First-principles data

## IrCu7 [P4/mmm]
GGA-PBEsol results
density of states within about 0.2 eV of the Fermi energy: 0.478 states/eV per atom

## CuPdTi$_{4}$ [Cmmm]
AM05 results
density of states within about 0.2 eV of the Fermi energy: 0.633 states/eV per atom

## In$_{5}$Cu$_{2}$Ag [Cm], biaxial ε$_{∥}$ = -1.6%, (001) plane
r2SCAN+SOC results
remark: doubtful: the k-mesh, or the interpolation on it, may be too coarse
density of states within about 0.2 eV of the Fermi energy: 0.319 states/eV per atom

## Cd4Pd2GaAl [P-6m2], +2.4% biaxial strain in the (0001) plane
r2SCAN+rVV10 results
density of states within about 0.2 eV of the Fermi energy: 0.240 states/eV per atom

## NiRu$_{2}$Mo [P4/mmm], [100] axis strained uniaxially by -0.8%
OFR2 results
density of states within about 0.2 eV of the Fermi energy: 0.674 states/eV per atom
⟨v$_{F}$⟩: 4.534 10⁵ m/s

## Ni$_{4}$PdPtFe$_{2}$ [P4/mmm]
HISS results
density of states within about 0.2 eV of the Fermi energy: 0.228 states/eV per atom
electron spin polarization in an energy window around E$_{F}$: -37.92 %
maximum atom-resolved spin moment: 3.541 μB

## platinum monoboride [I4$_{1}$/amd]
DFT-LDA results
density of states within about 0.2 eV of the Fermi energy: 0.467 states/eV per atom

## Zn$_{3}$Au$_{5}$ [P4/mmm], at p = 20 GPa
DFT-LDA results
density of states within about 0.2 eV of the Fermi energy: 0.226 states/eV per atom